According to DFT (r2SCAN), TaSbO5 in Cc has a volume of 11.8 Å³ per atom.
At the DFT (r2SCAN) level, Y2TaReB8 in Pmc21 (temperature: 300) shows a lattice thermal conductivity in its best direction at 300 K by the Boltzmann equation in r2SCAN of 48.74 W/(m K), a mean lattice thermal conductivity with one isotope of each element at 300 K by the Boltzmann equation in r2SCAN of 38.89 W/(m K), a share of the heat-carrying phonons' scattering that is by four-phonon collisions at 300 K by the Boltzmann equation in r2SCAN of 1.4 %, a free path beyond which half of the heat is carried at 300 K by the Boltzmann equation in r2SCAN of 238.9 nm, a lattice thermal conductivity along a at 300 K by the Boltzmann equation in r2SCAN of 48.74 W/(m K) and a lattice thermal conductivity along b at 300 K by the Boltzmann equation in r2SCAN of 32.43 W/(m K).
At the DFT (r2SCAN) level, a (10-12)-oriented NbTaC2 surface in P6_3/mmc shows a work function of 4.17 eV.
At the optB86b-vdW level, InSbSeS2 in P3m1 shows a net moment of 0.00 μB per atom.
In experiments on ScS (NaCl type, Fm-3m), the density is 3.66 g/cm³ (298 K). According to DFT (r2SCAN), scandium monosulfide in P6_3/mmc has a density of 3.60 g/cm³, an energy above competing phases of 19 meV/atom, a cohesive energy of 5.60 eV/atom and a states at Fermi level of 0.57 per eV per atom.
At the hybrid DFT (HSE06) level, CdSrO2 in R-3m shows a complexity factor of the electrons in HSE06 of 1.1, an electron mass in HSE06, in the lightest direction of 0.37 mₑ, an electron mass in HSE06, in the heaviest direction of 0.79 mₑ, an assured complexity factor of the electrons in HSE06 of 1.1, an assured density-of-states mass of the electrons in HSE06 of 0.59 mₑ and a least vertical distance from the electrons' band to the next, near its edge, in HSE06 of 4.44 eV.
At the r2SCAN+rVV10 level, HfTe3 in P21/m shows a shear modulus of 20 GPa and a Young's modulus of 50 GPa.
At the r2SCAN+rVV10 level, a (1-10)-oriented RbSbTeSe surface in P1 (remark: may be polar) shows a surface energy of 0.27 J/m².
Experimentally, LaAlO3 (R-3c) has a thermal conductivity of 0.32 W/(cm K) (single crystal, substrate at superconducting YBCO bolometer operating temperature). According to DFT (r2SCAN), rhombohedral LaAlO3 in R-3c (temperature: 300) has a lattice thermal conductivity in its best direction at 300 K by the Boltzmann equation in r2SCAN of 11.24 W/(m K), a mean lattice thermal conductivity with one isotope of each element at 300 K by the Boltzmann equation in r2SCAN of 10.03 W/(m K), a share of the heat-carrying phonons' scattering that is by four-phonon collisions at 300 K by the Boltzmann equation in r2SCAN of 10.1 %, a free path beyond which half of the heat is carried at 300 K by the Boltzmann equation in r2SCAN of 4.2 nm, a lattice thermal conductivity along a at 300 K by the Boltzmann equation in r2SCAN of 9.41 W/(m K) and a lattice thermal conductivity along b at 300 K by the Boltzmann equation in r2SCAN of 9.41 W/(m K).
At the DFT (r2SCAN) level, Zr8Pb16Ba9O25Se2S14 in I4/mmm shows a density of 6.96 g/cm³, an energy above competing phases of 13 meV/atom and a cohesive energy of 5.36 eV/atom.
At the DD-RSH-CAM with spin-orbit coupling level, Al2GaF7 in Pmc2_1 shows a theoretical band gap of 2.34 eV.
At the G0W0 with spin-orbit coupling level, Tl2Si2O5 in Pbcn shows a theoretical band gap of 4.23 eV.
According to HSE06, on the structure from r2SCAN+rVV10, of the electrons alone, at long wavelengths, GeAt2 in P-3m1 has a birefringence in HSE06 of 0.594 and a refractive index in HSE06 of 2.999.
According to DFT (r2SCAN), Fe16Mn4Zr3Y in P-43m has an energy of formation of -0.06 eV per atom.
At the r2SCAN+rVV10 level, ThNd9 in R-3m (remark: 4f moments left out) shows a net moment of 0.00 μB per atom.
According to ensemble Monte Carlo (on r2SCAN's valleys corrected by HSE06), ZnBe2Li3As3 in P3m1 (bands: hse06, direction: fastest, kelvin: 300, field: 100, length: 50) has an electron mobility along the field by Monte Carlo of 410 cm²/(V s).
At the vdW-DF3-opt2 level, CsCaInS3 in C2/c shows an energy of formation of -1.33 eV per atom.
According to DFT (r2SCAN), CuSi2P3 in Cc has a volume of 17.8 Å³ per atom.
According to DFT (r2SCAN), the (201) surface of Ge2Se in Cmmm has an ionization potential of 4.87 eV.
At the G0W0 from r2SCAN, with spin-orbit coupling where it matters, averaged at 300 K, over all directions level, cubic perovskite barium zirconate (start: r²SCAN, carriers: electrons) shows a mean electron mass by G0W0 of 0.57 mₑ.
At the DFT (r2SCAN) level, Zn7Ba3O10 in Pnnm shows a volume of 13.6 Å³ per atom.
At the r2SCAN+U level, Ni2MgO3 in Immm shows a largest atomic moment of 1.67 μB, a magnetisation of 0.00 T and a lead of parallel spins over the best other order of -79 meV per magnetic atom.
At the DFT (r2SCAN) level, the (0001) surface of Y8CuP5S3 in P63/mmc shows a surface energy of 1.34 J/m².
According to hybrid DFT (HSE06), AgTmPo2 in P-3m1 (remark: 4f levels left out) has a theoretical least direct gap of 1.48 eV.